DFT results

We ran r²SCAN on rhombohedral Ti2Se3 (R-3) and found that its N(E) within ~0.4 eV of EF is 0.650 states/eV per atom.

We ran r2SCAN+rVV10 on the (100) surface of orthorhombic Al5NiPdSr (Imm2) (thickness t = 10.1 Å) and found that its WF is 4.1 eV.

When the (11-20) surface of rhombohedral GaCu4Te5 (R3m) (thickness t = 8.3 Å) is calculated with optB88-vdW, the WF is 5.1 eV.

We ran r²SCAN on VW3 (Immm) and found that its lattice parameter a is 4.413 Å, its lattice parameter b is 4.419 Å, its c-axis lattice parameter is 6.242 Å, its mass density is 16.44 g/cm3, its avg. NN distance rNN is 2.703 Å and its average distance between V and its 8 nearest neighbours is 2.704 Å.

We ran PBEsol on tetragonal InAgGeO4 (I-4) and found that its enthalpy of formation is -1.3 eV/atom.

We ran HSE06 on monoclinic Ga2In2Au7 (C2/m) and found that its theoretical band gap is 0.0 eV.

When YRu2AsP (Fmm2) is calculated with PBEsol, the mean atomic volume is 16 Å^3/atom.

When the (11-20) surface of ScSb (P63/mmc) (6.1 Å film) is calculated with mBEEF (remark: doubtful: the gap is so narrow that the bands may be crossed or inverted), the theoretical Eg (direct) is 0.087 eV.